Simulation summary

At the PBEsol level, YB2 (P6/mmm, #191) (keeping the ScB2 lattice) shows an average DOS within approximately ±0.2 eV of the Fermi level of 0.412 states/eV per atom, a mean Fermi speed of 5.373 10⁵ m/s, a modulus of rigidity (Hill average) of 218.8 GPa, a polycrystalline Young's modulus (Hill) of 526.8 GPa, an elastic constant C11 of 524.6 GPa and an elastic constant C12 of 129.5 GPa.

According to LDA, BiMnO3 (R3m, #160) (remark: doubtful) has an average DOS within approximately ±0.2 eV of the Fermi level of 0.130 states/eV per atom and a DOS spin polarization near EF of 98.79 %.